DFT results

crystal & symmetry & functional & second-order elastic constant C44 [GPa] & Voigt-Reuss-Hill Poisson ratio ν_VRH & speed of sound (longitudinal, polycrystalline) [km s⁻¹] & polycrystalline transverse sound velocity [km s⁻¹] & Debye temperature ΘD from the average sound velocity [K] \\
\hline
Ni2Sn3 & P-3m1 & MACE-MPA-0 (machine-learned potential) & 5.11 & 0.443 & 3.405 & 1.094 & 137.9 \\
Sc4Ag2PdAl & R-3m & SevenNet-0 (machine-learned potential) & 8.50 & 0.432 & 4.112 & 1.424 & 179.0 \\